First-principles data

formula & space group & case & theory & computed band-gap energy [eV] \\
\hline
ThCl4 & I41/amd & no spin & r2SCAN+rVV10 & 4.20 \\
Pt2Al5O10H3 & R-3m, rhombohedral & - & PBE & 0.00 \\
Ca2PbMoO6 & Cmcm, orthorhombic & - & HSE06 & 2.88 \\
KGeBr3 & P2_13, cubic & - & HSE06 & 3.91 \\
Cr3O8 & P-1, triclinic & - & r2SCAN & 0.61 \\
NaYNiRuO6 & P2_1, monoclinic & - & r2SCAN+U & 0.15 \\
MgBeH4 & I-4, tetragonal & - & r2SCANh & 5.54 \\
CdAlGeN3 & Cc, monoclinic & - & an optimally tuned hybrid with spin-orbit coupling & 3.30 \\
CaNiO3 & R-3c, rhombohedral & - & HSE06 & 0.42 \\
SrBiO2Br & Cmcm, orthorhombic & - & HSE06 & 4.21 \\
Ag5Fe3Al2S10 & C222, orthorhombic & - & r2SCAN & 0.85 \\
In4SnTeSe4 & R3m, rhombohedral & - & HSE06 & 0.72 \\